Simulation summary

PtPdNi4 [F-43m], neutral Pd vacancy, 24-atom cell
functional: HSE
remark: doubtful: the run may have ended in a false, metastable or unconverged electronic or spin state
average DOS within approximately ±0.4 eV of the Fermi level: 0.412 states/eV per atom
spin polarization ratio near the Fermi energy: -50.01 %
total spin moment ms of the cell: 15.42 Bohr magnetons
largest on-site spin moment: 1.027 Bohr magnetons

W3RuIr2 [P4/mmm], (101) surface, 10.7 Å film
functional: DFT-LDA
remark: doubtful: it includes the strain energy of another functional's geometry
surface energy γ: 3.90 J m⁻²

orthorhombic Ca2Ni [Cmcm]
functional: SevenNet-l3i5 (machine-learned potential)
bulk elastic modulus: 31 GPa

Sc5Cu5O13 [P1]
functional: GGA-PBEsol
largest on-site spin moment: 0.324 Bohr magnetons